DFT results

ordered Hf0.5Zr0.25Ti0.25Se2 (P-42m, tetragonal) by LDA (remark: without LO-TO splitting) → ω_max(Γ) 262 cm⁻¹
β-Mg3As2 by PBEsol (remark: without LO-TO splitting) → ω_max(Γ) 284 cm⁻¹
BaCl2 (P-62m), -1.5% uniaxial strain along [11-20] by PBE+D3 (remark: without LO-TO splitting) → ω_max(Γ) 219 cm⁻¹
L10 NiFe (P4/mmm) by PBE (remark: without LO-TO splitting) → ω_max(Γ) 286 cm⁻¹